{"compound": "underdense amorphous InGaZnO4 of density 5.53 g/cm³", "system": "O atom (bonded to 2 In and 1 Ga; to 1 In, 1 Ga and 1 Zn without the defect; 2.53 Å from the defect) at an O vacancy holding one H (charge +1; as H on metal; the missing O was bonded to 2 In and 1 Zn; nearest metals In at 1.9 Å, In at 2.0 Å, In at 3.2 Å, Zn at 3.4 Å and In at 3.4 Å)", "method": "r2SCAN", "remark": "not checked against measurements; a learned potential made the glass; includes a lasting rearrangement of the glass; without the cell's charged background, about 0.2 eV higher per unit of positive charge; with the core hole its sign may differ", "initial-state chemical shift of the O 1s binding energy from its mean in the defect-free film [eV]": 0.38, "defect-induced initial-state shift in the O 1s binding energy of the same atom [eV]": 0.43}
{"compound": "amorphous In-Ga-Zn-O (In:Ga:Zn = 1:1:4)", "system": "O atom (bonded to 2 In and 2 Zn; 3.60 Å from the defect) at an O vacancy (charge +2; the missing O was bonded to 1 In and 3 Zn; nearest metals Zn at 1.9 Å, Zn at 2.1 Å, In at 2.2 Å, Zn at 2.5 Å and Zn at 3.6 Å)", "method": "r2SCAN", "remark": "not checked against measurements; a learned potential made the glass; without the cell's charged background, about 0.2 eV higher per unit of positive charge; with the core hole its sign may differ", "initial-state chemical shift of the O 1s binding energy from its mean in the defect-free film [eV]": 0.20, "defect-induced initial-state shift in the O 1s binding energy of the same atom [eV]": -0.04}
{"compound": "amorphous In2O3", "system": "O atom (bonded to 4 In; 2.90 Å from the defect) at an O vacancy holding one H (charge +1; as H on metal; the missing O was bonded to 3 In; nearest metals In at 2.2 Å, In at 2.2 Å, In at 2.3 Å, In at 3.8 Å and In at 3.8 Å)", "method": "r2SCAN", "remark": "not checked against measurements; a learned potential made the glass; without the cell's charged background, about 0.2 eV higher per unit of positive charge; with the core hole its sign may differ", "initial-state chemical shift of the O 1s binding energy from its mean in the defect-free film [eV]": 0.35, "defect-induced initial-state shift in the O 1s binding energy of the same atom [eV]": 0.09}
{"compound": "amorphous In-Ga-Zn oxide (In:Ga:Zn = 2:1:1)", "system": "O atom (bonded to 2 In, 1 Ga and 1 Zn; 3.81 Å from the defect) at interstitial H (charge -1; as H on metal; nearest metals In at 1.8 Å, Ga at 2.6 Å, Zn at 2.7 Å, Zn at 2.7 Å and In at 2.7 Å)", "method": "r2SCAN", "remark": "not checked against measurements; a learned potential made the glass; usually not the lowest form at this charge; includes a lasting rearrangement of the glass; without the cell's charged background, about 0.2 eV higher per unit of positive charge; with the core hole its sign may differ", "initial-state chemical shift of the O 1s binding energy from its mean in the defect-free film [eV]": 0.06, "defect-induced initial-state shift in the O 1s binding energy of the same atom [eV]": -0.11}
{"compound": "amorphous In-Ga-Zn-O (In:Ga:Zn = 5:1:6)", "system": "O atom (bonded to 1 In and 3 Zn; 3.37 Å from the defect) at interstitial H (charge -1; as a hydroxyl; nearest metals In at 2.6 Å, In at 2.7 Å, In at 2.7 Å, Zn at 2.8 Å and Ga at 2.9 Å)", "method": "r2SCAN", "remark": "not checked against measurements; a learned potential made the glass; metals trap two of the electrons, and in HSE06 such forms are almost never as stable as charge +1; includes a lasting rearrangement of the glass; without the cell's charged background, about 0.2 eV higher per unit of positive charge; with the core hole its sign may differ", "initial-state chemical shift of the O 1s binding energy from its mean in the defect-free film [eV]": -0.07, "defect-induced initial-state shift in the O 1s binding energy of the same atom [eV]": -0.02}
{"compound": "In-Zn-O in the amorphous phase (In:Zn at. ratio 1:1)", "system": "O atom (of a hydroxyl; neighbours In at 2.09 Å (which has 5 O), Zn at 2.21 Å (5 O), In at 2.24 Å (6 O); H at 1.005 Å; 1.0 Å from the defect) at interstitial H (charge +1; as a hydroxyl; nearest metals In at 2.5 Å, In at 2.7 Å, In at 2.7 Å, Zn at 2.8 Å and Zn at 2.9 Å)", "method": "r2SCAN", "remark": "not checked against measurements; a learned potential made the glass; includes a lasting rearrangement of the glass; without the cell's charged background, about 0.2 eV higher per unit of positive charge; with the core hole its sign may differ", "initial-state chemical shift of the O 1s binding energy from its mean in the defect-free film [eV]": 0.81, "defect-induced initial-state shift in the O 1s binding energy of the same atom [eV]": 1.16}
{"compound": "amorphous In-Ga-Zn-O (In:Ga:Zn = 4:1:1)", "system": "O atom (bonded to 3 In and 1 Ga; 3.94 Å from the defect) at interstitial H (charge +1; as a hydroxyl; nearest metals In at 2.7 Å, In at 2.8 Å, In at 2.9 Å, In at 3.0 Å and In at 3.1 Å)", "method": "r2SCAN", "remark": "not checked against measurements; a learned potential made the glass; includes a lasting rearrangement of the glass; without the cell's charged background, about 0.2 eV higher per unit of positive charge; with the core hole its sign may differ", "initial-state chemical shift of the O 1s binding energy from its mean in the defect-free film [eV]": -0.32, "defect-induced initial-state shift in the O 1s binding energy of the same atom [eV]": -0.07}
{"compound": "amorphous In-Ga-Zn oxide (In:Ga:Zn = 1:3:2)", "system": "O atom (bonded to 1 In and 2 Ga; to 2 Ga and 1 Zn without the defect; 3.88 Å from the defect) at an O vacancy holding one H (charge -1; as H on metal; the missing O was bonded to 1 In, 1 Ga and 1 Zn; nearest metals Zn at 1.8 Å, In at 2.3 Å, Ga at 2.8 Å, Zn at 3.2 Å and Ga at 3.5 Å)", "method": "r2SCAN", "remark": "not checked against measurements; a learned potential made the glass; metals trap two of the electrons, and in HSE06 such forms are almost never as stable as charge +1; includes a lasting rearrangement of the glass; without the cell's charged background, about 0.2 eV higher per unit of positive charge; with the core hole its sign may differ", "initial-state chemical shift of the O 1s binding energy from its mean in the defect-free film [eV]": -0.22, "defect-induced initial-state shift in the O 1s binding energy of the same atom [eV]": -0.24}
{"compound": "amorphous In-Ga-Zn-O (In:Ga:Zn = 4:2:3)", "system": "O atom (bonded to 4 In; 2.54 Å from the defect) at interstitial H (charge -1; as H on metal; nearest metals Zn at 1.7 Å, In at 2.0 Å, Ga at 2.5 Å, Zn at 3.0 Å and In at 3.1 Å)", "method": "r2SCAN", "remark": "not checked against measurements; a learned potential made the glass; usually not the lowest form at this charge; includes a lasting rearrangement of the glass; without the cell's charged background, about 0.2 eV higher per unit of positive charge; with the core hole its sign may differ", "initial-state chemical shift of the O 1s binding energy from its mean in the defect-free film [eV]": -0.14, "defect-induced initial-state shift in the O 1s binding energy of the same atom [eV]": -0.13}
{"compound": "In-Zn-O in the amorphous phase (In:Zn at. ratio 1:5)", "system": "O atom (bonded to 4 Zn; 3.06 Å from the defect) at interstitial H (charge -1; as a hydroxyl; nearest metals Zn at 2.4 Å, Zn at 2.5 Å, Zn at 2.5 Å, Zn at 2.6 Å and Zn at 2.7 Å)", "method": "r2SCAN", "remark": "not checked against measurements; a learned potential made the glass; metals trap two of the electrons, and in HSE06 such forms are almost never as stable as charge +1; includes a lasting rearrangement of the glass; without the cell's charged background, about 0.2 eV higher per unit of positive charge; with the core hole its sign may differ", "initial-state chemical shift of the O 1s binding energy from its mean in the defect-free film [eV]": -0.32, "defect-induced initial-state shift in the O 1s binding energy of the same atom [eV]": 0.03}
{"compound": "amorphous In-Ga-Zn oxide (In:Ga:Zn = 1:1:2)", "system": "O atom (bonded to 1 In, 1 Ga and 2 Zn; to 1 In, 1 Ga and 1 Zn without the defect; 3.96 Å from the defect) at interstitial H (charge -1; as H on metal; nearest metals Ga at 1.6 Å, Zn at 2.1 Å, Ga at 2.6 Å, Zn at 2.7 Å and Ga at 3.1 Å)", "method": "r2SCAN", "remark": "not checked against measurements; a learned potential made the glass; usually not the lowest form at this charge; without the cell's charged background, about 0.2 eV higher per unit of positive charge; with the core hole its sign may differ", "initial-state chemical shift of the O 1s binding energy from its mean in the defect-free film [eV]": 0.02, "defect-induced initial-state shift in the O 1s binding energy of the same atom [eV]": -0.11}
{"compound": "amorphous In-Ga-Zn oxide (In:Ga:Zn = 2:3:1)", "system": "O atom (bonded to 1 In, 1 Ga and 1 Zn; to 1 In, 2 Ga and 1 Zn without the defect; 3.30 Å from the defect) at an O vacancy (charge +2; the missing O was bonded to 2 Ga and 1 Zn; nearest metals Zn at 1.6 Å, Ga at 2.4 Å, Ga at 2.7 Å, Zn at 3.5 Å and Ga at 3.5 Å)", "method": "r2SCAN", "remark": "not checked against measurements; a learned potential made the glass; without the cell's charged background, about 0.2 eV higher per unit of positive charge; with the core hole its sign may differ", "initial-state chemical shift of the O 1s binding energy from its mean in the defect-free film [eV]": -0.17, "defect-induced initial-state shift in the O 1s binding energy of the same atom [eV]": -0.49}
{"compound": "In-Zn-O in the amorphous phase (In:Zn at. ratio 5:1)", "system": "O atom (neighbours In at 2.17 Å (which has 5 O), In at 2.19 Å (6 O), In at 2.26 Å (5 O), In at 2.28 Å (5 O)), defect-free quenched configuration #1", "method": "r2SCAN", "remark": "not checked against measurements; a learned potential made the glass", "initial-state chemical shift of the O 1s binding energy from its mean in the defect-free film [eV]": 0.43}
{"compound": "amorphous In-Ga-Zn-O (In:Ga:Zn = 1:2:1)", "system": "O atom (bonded to 1 In and 2 Ga; 3.26 Å from the defect) at an O vacancy (charge 0; the missing O was bonded to 1 In, 2 Ga and 1 Zn; nearest metals Ga at 1.6 Å, In at 1.6 Å, Zn at 1.9 Å, Ga at 3.2 Å and Ga at 3.2 Å)", "method": "r2SCAN", "remark": "not checked against measurements; a learned potential made the glass; includes a lasting rearrangement of the glass; with the core hole its sign may differ", "initial-state chemical shift of the O 1s binding energy from its mean in the defect-free film [eV]": 0.36, "defect-induced initial-state shift in the O 1s binding energy of the same atom [eV]": 0.03}
{"compound": "amorphous In-Ga-Zn-O (In:Ga:Zn = 1:3:6)", "system": "O atom (bonded to 1 In and 2 Zn; 3.89 Å from the defect) at an O vacancy holding one H (charge -1; as H on metal; the missing O was bonded to 1 Ga and 3 Zn; nearest metals Ga at 1.7 Å, Zn at 2.0 Å, Zn at 2.7 Å, Zn at 3.1 Å and Zn at 3.2 Å)", "method": "r2SCAN", "remark": "not checked against measurements; a learned potential made the glass; it may ionize in a larger cell; metals trap two of the electrons, and in HSE06 such forms are almost never as stable as charge +1; without the cell's charged background, about 0.2 eV higher per unit of positive charge; with the core hole its sign may differ", "initial-state chemical shift of the O 1s binding energy from its mean in the defect-free film [eV]": -0.64, "defect-induced initial-state shift in the O 1s binding energy of the same atom [eV]": -0.20}
{"compound": "amorphous In-Ga-Zn oxide (In:Ga:Zn = 5:1:3)", "system": "O atom (bonded to 3 In and 1 Zn; 2.57 Å from the defect) at an O vacancy holding one H (charge +1; as H on metal; the missing O was bonded to 3 In and 1 Zn; nearest metals Zn at 1.6 Å, In at 2.1 Å, In at 2.6 Å, Zn at 3.0 Å and In at 3.0 Å)", "method": "r2SCAN", "remark": "not checked against measurements; a learned potential made the glass; without the cell's charged background, about 0.2 eV higher per unit of positive charge; with the core hole its sign may differ", "initial-state chemical shift of the O 1s binding energy from its mean in the defect-free film [eV]": 0.19, "defect-induced initial-state shift in the O 1s binding energy of the same atom [eV]": 0.09}